Calculated properties

Calculations on a surface N atom (bonded to 5 Ti, and to Si of the adsorbate; level with the adsorbate-free surface's top heavy atom) beside intact adsorbed SiF4 on pristine TiN(100) (surface coverage 0.86 nm⁻²) with r²SCAN ΔSCF on r²SCAN+rVV10 geometries (remark: its lab check passed, but had no case like this) yield a core-level N 1s binding energy (from the Fermi level, calibrated to one measured line) of 397.55 eV, a core-level N 1s binding-energy shift (relative to the substrate's own line) of 0.33 eV, an initial-state part of the N 1s shift (relative to the substrate's own line) of -0.18 eV and a final-state (screening) part of the N 1s shift (relative to the substrate's own line) of 0.51 eV. With RPBE//rev-vdW-DF2, we obtain for the reaction NH* → H* + N* on Si-terminated TaSi2(10-12) (remark: the surface itself rearranges) an activation barrier from the adsorbed reactant of 1.52 eV. With rev-vdW-DF2, we obtain for F replacing one Se atom in isolated 1L pentagonal PdSe₂ (remark: such values missed their lab check) a transition level above valence band (+1/0) of -0.38 eV, a transition level below conduction band (+1/0) of 1.77 eV, a transition level relative to the vacuum level (+1/0) of -5.98 eV, a transition level above valence band (0/-1) of 1.12 eV, a transition level below conduction band (0/-1) of 0.27 eV and a transition level relative to the vacuum level (0/-1) of -4.47 eV. Calculations on the gas-phase dissociative ionization e⁻ + InMe(NHtBu) → InMe⁺ + NHtBu + 2 e⁻ with r²SCAN-D4//ωB97X-D3(BJ) (remark: not checked against measurements) yield a thermochemical threshold energy at 0 K of 8.64 eV. With rev-vdW-DF2, we obtain for an ordered monolayer of the thiol C2H6S (R-SH → RS* + H*, R = ethyl, H* on a surface anion) on clean Cu₂O(111) (grafting density 3.23 molecules/nm², 1 per simulation cell) (remark: this kind of calculation missed its lab check; such changes were mostly too negative; a non-stoichiometric surface may be more stable; includes a rearrangement of the surface) a change in work function on coating (the step in the vacuum level, with no band bending) of -0.81 eV. Calculations on a zirconium substitutional on aluminum in wurtzite aluminum nitride (space group P6₃mc) with r2SCAN meta-GGA yield a Bader charge of the Zr atom (defect charge +1) of 2.31 e, a Bader charge of the Zr atom (defect charge 0) of 1.93 e and a Bader charge of the Zr atom (defect charge -1) of 1.55 e. With rev-vdW-DF2, we obtain for substrate-free 1L h-BN with one adsorbed Li atom (remark: not checked against measurements) a binding energy of the free neutral atom to the sheet (positive if bound) of 0.17 eV. With ωB97X-D3(BJ), we obtain for the gas-phase TS for protolytic formation of SiF₃OCHO from SiF₄ and HCOOH with release of HF (singlet-state reaction) a Si-F distance (breaking bond) of 1.99 Å, a Si-F Mayer bond order (breaking bond) of 0.51, a H-O distance (breaking bond) of 1.29 Å, a H-O Mayer bond order (breaking bond) of 0.40, a Si-O distance (forming bond) of 1.72 Å and a Si-O Mayer bond order (forming bond) of 0.87. With DD-r²SCAN, we obtain for a platinum substitutional on silicon in α-quartz silica (global-minimum configuration found for each charge state) (remark: a doubtful state; the supercell may bias an open shell's anisotropy; depends on the cell's size; not checked against measurements) a lowest principal value of the elastic dipole (positive if it expands the crystal) (charge -1, Fermi level at the valence band top) of -1.7 eV, a middle principal value of the elastic dipole (positive if it expands the crystal) (charge -1, Fermi level at the valence band top) of 10.0 eV and a highest principal value of the elastic dipole (positive if it expands the crystal) (charge -1, Fermi level at the valence band top) of 18.9 eV. With r²SCAN+rVV10, we obtain for lanthanum-doped wurtzite GaN (16.7% of cation sites) (film orientation (0001), -3% biaxial strain, Ga₄₀La₈N₄₈ simulation cell, one quasi-random structure) a mean Born effective charge of Ga (perpendicular to c) of 2.65 e, a mean Born effective charge of Ga (along c) of 2.82 e, a mean Born effective charge of La (perpendicular to c) of 3.91 e, a mean Born effective charge of La (along c) of 4.18 e, a mean Born effective charge of N (perpendicular to c) of -2.86 e and a mean Born effective charge of N (along c) of -3.04 e. Calculations on the reaction Ru(EtCp)(NC4H4) → C11H12NRu* + H* (by C-H scission; Ru(EtCp)(NC4H4) = (ethylcyclopentadienyl)(pyrrolyl)ruthenium) at a full inhibitor layer of butanethiol (bound by BuSH → C4H9S* + ½ H2; 5.7 per nm²), less one molecule per cell, on bare Ru(0001) (1.57 nm² cell, gas at 10 Pa) with transition-state theory on r²SCAN+rVV10 (remark: not checked against measurements; an unconfirmed saddle; with estimated vibrations) yield a Arrhenius activation energy of the reaction from the adsorbed state (250 °C) of 1.02 eV, a log10 of the prefactor of the reaction from the adsorbed state in s⁻¹ (250 °C) of 12.6, a log10 of the rate constant of the reaction from the adsorbed state in s⁻¹ (250 °C) of 2.8, a log10 of the reverse rate constant in s⁻¹ (250 °C) of 3.9 and a log10 of the reaction probability per collision (250 °C) of -10.0. With HSE06 hybrid DFT, we obtain for vanadium (V, which isn't a vacancy) on Al's site in alpha-Al2O3 (space group R-3c) (remark: this method missed its lab check) a highest stable charge of 2 e and a lowest stable charge of -1 e. Calculations on the reaction GeH4(g) + Cl* → H* + GeH3Cl(g) (exchange with a surface group; the two bonds swap partners) at a surface Sn atom next to Ge on (2×1) phase of Cl-covered Ge(001) (periodic surface cell, 2.56 nm²) with r²SCAN+rVV10 (remark: not checked against measurements) yield an adsorption energy before reaction (negative if bound) of -0.18 eV, a reaction energy (from the separated reactants to the separated products) of 0.20 eV, a reaction energy (from the separated reactants to the adsorbed products, before desorption) of 0.00 eV and a desorption energy of the gaseous product of 0.20 eV. With HSE06-D3(BJ)//r²SCAN+rVV10, we obtain for the reaction O-H* + GeH4 → O-GeH3* + H2 on a-HfO₂ slab with 6.7 surface OH per nm² (simulation cell cross-section 1.19 nm²) (remark: r2SCAN+rVV10 missed its lab check on barriers; one patch of a glass that a learned potential made) an activation barrier (from the adsorbed state) of 1.59 eV and a transition-state energy (relative to the separated reactants) of 1.06 eV. With r²SCAN-D4/SMD//B3LYP-D4, we obtain for the aqueous cleavage of the Y-O bond of Y(OH)2(H2O)-OSi(OH)3 (a cluster model of a silicate of Y) by acid hydrolysis with H3O⁺ (3 more waters included explicitly, 1 mol dm⁻³ etchant, proceeds by hydrolysis) (remark: this method missed its lab check; the change with temperature is unreliable; the metal has fewer neighbors than in many solids, so may react far more easily than its film; the metal may hold too few waters; ωB97M-V's barriers on metals are below measured ones; forms with a further bridge, which can be much lower, were left out) a log10 of the Eyring rate per bond in s⁻¹ (80 °C, 1 mol/L of etchant) of 8.1 and a log10 of the Eyring rate per bond in s⁻¹ (160 °C, 1 mol/L of etchant) of 8.8. With r²SCAN-D4/SMD//B3LYP-D4 with no outer waters, we obtain for the aqueous conversion of [As(C2H4NO2)(OH)5]⁻ (octahedral, singlet, ligand bound by 1 amine N) to [AsO2(C2H4NO2)(OH)]⁻ (tetrahedral, singlet, ligand bound by 1 amine N) (balanced by liquid water; ligand, in any protonation state: glycinate) (remark: not checked against measurements) a standard Gibbs energy change at 25 °C of 1.7 kJ/mol. With B2GP-PLYP-D3(BJ)//ωB97X-D3(BJ), we obtain for the MoCl + Br⁻ channel of DEA to gaseous MoClBr (remark: not checked against measurements) a thermochemical threshold energy at 0 K of 0.16 eV. With optB88-vdW//r²SCAN+rVV10, we obtain for the reaction O-H* + HfCl4 → O-HfCl3* + HCl at a full inhibitor layer of bis(dimethylamino)dimethylsilane (bound by SiMe2(NMe2)2 + H* → SiC4H12N* + C2H7N; 2.0 per nm²) on (0001) surface of β-Si₃N₄ with 6.0 OH and 6.0 NH groups per square nanometre (simulation cell cross-section 1.50 nm²) (remark: not checked against measurements; the slab has a lower form) a transition-state energy (relative to the separated reactants) of 0.58 eV, an activation barrier (from the adsorbed state) of 1.45 eV, a shift of the transition-state energy by the inhibitor (inhibited less uninhibited surface, each at its best site) of 0.51 eV, a reaction energy (from the separated reactants to the adsorbed products) of 0.50 eV and a reaction energy (from the separated reactants to the separated products) of 0.59 eV. Calculations on Na on Ce's site in ceria (CeO2) (space group Fm-3m) with r2SCAN meta-GGA yield a Bader charge of the Na atom (defect charge +1) of 0.88 e, a Bader charge of the Na atom (defect charge 0) of 0.88 e and a Bader charge of the Na atom (defect charge -3) of 0.89 e. Calculations on the gas-phase dissociative ionization e⁻ + SiMeI2 → SiMeI⁺ + I + 2 e⁻ with CCSD(T)//ωB97X-D3(BJ) (remark: not checked against measurements) yield a thermochemical threshold energy at 0 K of 10.14 eV. With binary-encounter-Bethe (BEB) theory on Hartree-Fock orbitals with an ωB97M-V threshold, we obtain for gaseous WCl2Br3 (name: tribromodichlorotungsten) (remark: not checked against measurements; its ionization threshold is unsure; Hartree-Fock's electronic state may differ from DFT's) a total electron-impact ionization cross section at 70 eV of 21.4 Å², a total electron-impact ionization cross section at 100 eV of 20.4 Å², a total electron-impact ionization cross section at 200 eV of 15.6 Å², a total electron-impact ionization cross section at 500 eV of 8.92 Å² and a total electron-impact ionization cross section at 1000 eV of 5.34 Å². With rev-vdW-DF2 on r²SCAN+rVV10 geometries, we obtain for V adatom on free-standing graphene with a hexavacancy (one six-membered ring missing) whose 6 rim atoms are replaced by N (remark: the same calculation in r2SCAN+rVV10 missed its lab check) a binding energy (at its deepest site, against the free atom, positive if bound) of 6.04 eV and an energy relative to an adatom on the pristine sheet (at its deepest site) of -4.77 eV. Calculations on the gas-phase dissociative ionization e⁻ + Hf(MeCp)Me(OMe) → HfMe(OMe) + MeCp⁺ + 2 e⁻ with B2GP-PLYP-D3(BJ)//ωB97X-D3(BJ) (remark: not checked against measurements; a ground state's spin is unsure) yield a thermochemical threshold energy at 0 K of 12.40 eV. Calculations on gaseous Fe(dmbd)(CO)3 (dmbd: 2,3-dimethylbutadiene) with PBE0-D3(BJ) yield a dipole moment of 2.97 D, a HOMO energy of -6.68 eV, a theoretical HOMO-LUMO gap of 6.20 eV, a zero-point energy of 450.3 kJ/mol, a standard entropy at 298 K of 480 J/(mol K) and a harmonic wavenumber of the strongest infrared band of 2094 cm-1. Calculations on a copper substitutional on titanium in anatase (titanium dioxide) (charge +2, spin 5/2, about Cs symmetry, nucleus: O with 1 Cu at 2.01 Å and 2 Ti at 2.08 to 2.16 Å, 2.01 Å from the atom with the most spin, mean of 2 alike) with DD-PBE0 on HSE06 geometries (remark: a lower, rearranged state exists) yield an isotropic ¹⁷O hyperfine coupling a of -15.8 MHz, an axial ¹⁷O hyperfine coupling b (A∥ = a + 2b) of -22.2 MHz, a quadrupole coupling eQVzz/h of ¹⁷O of -11.9 MHz and a net spin on the atom (in its Voronoi cell) of 0.998 electrons. Calculations on the gas-phase reaction SiBr(NMe2)3 → Si(NMe2)3 + Br with a collision-limit estimate on ωB97M-V//PBE0-D3(BJ) (remark: not checked against measurements) yield a log10 of an upper bound on the high-pressure rate constant in s⁻¹ (200 °C) of -30.1, a log10 of an upper bound on the high-pressure rate constant in s⁻¹ (300 °C) of -21.9 and a log10 of an upper bound on the high-pressure rate constant in s⁻¹ (400 °C) of -16.1. With r²SCAN+rVV10, we obtain for the reaction N-H* + SiMe3(NMe2) → N-SiMe3* + HNMe2 (SiMe3(NMe2) = (dimethylamino)trimethylsilane) on NH₂/OH/NH-terminated amorphous Si₂N₂O (1.7, 3.4 and 3.4 groups/nm², respectively) (simulation cell cross-section 1.18 nm²) (remark: one patch of a glass that a learned potential made; the slab has a lower form) a Bader charge of the reacting H atom at the transition state of 0.45 e and a Bader charge of the reacting Si atom at the transition state of 2.93 e. Calculations on the reaction F* + H* → HF(g) (recombinative desorption) at the two atoms of one dimer (Ge-F and Ge-H) on otherwise hydrogen-terminated Si(001) 2x1 surface (periodic surface cell, 2.36 nm²) with RPBE//r²SCAN+rVV10 (remark: not checked against measurements) yield a reaction energy (to the separated products) of 1.32 eV, a reaction energy (to the adsorbed products, before desorption) of 1.25 eV and a desorption energy of the gaseous product of 0.07 eV. With r²SCAN-D4//ωB97X-D3(BJ), we obtain for gaseous Zn(dmae)2 (name: bis(2-dimethylaminoethoxo)zinc) (remark: not checked against measurements) a vertical ionization energy of 7.27 eV and an adiabatic ionization energy (the cation is rearranged) of 7.05 eV. Calculations on aluminum in an interstitial position in zinc blende gallium arsenide (space group F4̄3m) (defect charge +1, carrier-phonon scattering not included) with PBEsol (partly with r²SCAN force constants) + T-matrix and Boltzmann transport (remark: the same calculation in r2SCAN missed its lab check on dopants that give free carriers; the defect's scattering is probably a little low) yield a threshold defect concentration (lowering the lattice thermal conductivity at 300 K by 10%) of 9.3e+18 cm⁻³ and a threshold defect concentration (lowering the lattice thermal conductivity at 300 K by 50%) of 1.7e+20 cm⁻³. Calculations on an In atom (bonded to 6 O at 2.10 to 2.26 Å) (the lower in coupling of 2 such) in amorphous indium gallium zinc oxide with an atomic ratio of In:Ga:Zn = 10:1:1 (undefected host, quenched structure no. 1) with LAK on r²SCAN geometries (remark: such values missed their lab check, which had only other elements; a learned potential made the glass; the sign means little, as η is near 1) yield a quadrupole coupling C_Q of ¹¹⁵In of 175 MHz. With HSE06 hybrid DFT, we obtain for a molybdenum substitutional on aluminum in YAl₃N₄ (space group Cm) (ordered compound, not a random alloy, Wyckoff site 2a, 4 × N at d_avg = 1.95 Å, Δμi = 0 for every element i (relative to the pure element)) (remark: a hybrid suits this metal reservoir poorly; not checked against measurements) a formation energy with Fermi level at valence band top (charge -1) of 7.34 eV.